First-principles data

crystal, symmetry, system, method, total spin moment per cell [Bohr magnetons], largest single-site spin moment (m_max) [Bohr magnetons]
LaTaO4, Cmc21, "P substituting for O (site 1 of 4), 6.25% P", r2SCAN, 1, 0.326
MgZnO₂, "P3m1, No. 156", "Cu incorporated on the Mg sublattice (CuMg) (site 1 of 3), 1/9 substitution", LDA, 1, 0.579